Ba₂Sr₇ (P3̄1m, trigonal), neutral V_{Ba}, 27-atom supercell, Sr-rich conditions; rev-vdW-DF2 (remark: doubtful: it includes the strain energy of another functional's geometry); formation energy E_f: 1.21 eV
Cu₃SbSe₄ (Pmn2₁, orthorhombic), Te_{Se} (site 1 of 3), 1 of 16 replaced; r2SCAN+SOC (remark: doubtful: it includes the strain energy of another functional's geometry); substitution energy: 0.41 eV